- Si₂CGe (#122), +1.5% (100) biaxial strain, out-of-plane dimension fixed: DFT (PBEsol) min. optical phonon freq. at Γ (imag. as negative) 145.8 cm-1
- AlInGa₄As₆ (#8), biaxially strained by +3.6% in the (001) plane: r2SCAN meta-GGA calculated direct band gap 0.471 eV
- WMoSe4 (P-6m2): rev-vdW-DF2 calculated density 8.005 g cm⁻³, nearest-neighbor distance averaged over all atoms 2.540 angstrom, length of lattice vector a 3.302 angstrom, c 13.09 angstrom, average nearest-neighbor distance at the 3-coordinate Se site 2.540 angstrom
- Pd₅Co₃Ni₂ (#65): DFT (PBE) calculated energy gap 0.00 eV
- GeSi₃ (#8), uniaxial strain ∥ [100]: +0.5%: DFT (PBEsol) average volume per atom 20.8 Å^3/atom
- Fe₃CoNi (#42), biaxially strained by -3.6% in the (100) plane: DFT (PBE) calculated energy gap 0.00 eV
- Mg₂Zn₅S₆Se (#160): SevenNet-l3i5 (machine-learned potential) min. optical phonon freq. at Γ (imag. as negative) 29.73 cm-1
- layered rock salt NaInO₂: MACE-MPA-0 (machine-learned potential) E_form -1.78 eV/atom